* BaAgCuZn in R3m: HSE06 density of electronic states g(E) within roughly 0.2 eV on either side of the Fermi level 0.464 states/eV per atom
* Ti3Sn in Pm-3m, -0.8% (001) biaxial strain: HSE06 density of electronic states g(E) within roughly 0.2 eV on either side of the Fermi level 0.761 states/eV per atom, average vF 2.597 10⁵ m/s, energy relative to the unstrained structure 0.438 meV/atom, average of the two in-plane principal stresses (tension taken as positive) -0.730 GPa
* ordered InP0.25Sb0.75 in R3m, -3% (0001) biaxial strain: r²SCAN density of electronic states g(E) within roughly 0.2 eV on either side of the Fermi level 0.033 states/eV per atom, energy relative to the unstrained structure 19.16 meV/atom, average of the two in-plane principal stresses (tension taken as positive) -3.251 GPa
* Ti2Ir in I4/mmm: LDA density of electronic states g(E) within roughly 0.2 eV on either side of the Fermi level 0.427 states/eV per atom, average vF 4.532 10⁵ m/s